Computed values

monoclinic HfO2 (P21/c), C on O's site next to Si on Hf's site, on the O site with 3 Hf neighbours at a mean 2.08 Å, net spin 1 μB at charge +3 and 0 μB at charge +2 by HISS (remark: it has rearranged away from the named sites; such values missed their lab check) → relaxation energy (charge +3, from the geometry of charge +2) 1.60 eV, Huang Rhys factor (charge +3, from the geometry of charge +2) 39, effective phonon energy (charge +3, along the +3/+2 configuration coordinate) 37 meV, relaxation energy (charge +2, from the geometry of charge +3) 1.51 eV, Huang Rhys factor (charge +2, from the geometry of charge +3) 35, effective phonon energy (charge +2, along the +3/+2 configuration coordinate) 39 meV